{"formula": "InGaZnO₄ in the amorphous phase", "case": "In atom (with a share of the trapped electrons; neighbours O at 2.19, 2.33, 2.37 and 2.40 Å; nearest metal Zn at 2.68 Å; 2.04 Å from the defect) at an O vacancy holding one H (charge -1; as H on metal; the missing O was bonded to 1 In, 1 Ga and 2 Zn; nearest metals Ga at 2.0 Å, In at 2.1 Å, Zn at 2.3 Å, Zn at 2.4 Å and In at 3.6 Å)", "xc": "DFT (r2SCAN)", "remark": "not checked against measurements; a learned potential made the glass; it may ionize in a larger cell; metals trap two of the electrons, and in HSE06 such forms are almost never as stable as charge +1; without the cell's charged background, about 0.2 eV higher per unit of positive charge; with the core hole its sign may differ", "ΔEB(In 1s, initial state) with respect to the pristine-film In average [eV]": 0.23, "change in the atom's initial-state In 1s binding energy on introducing the defect [eV]": 0.09}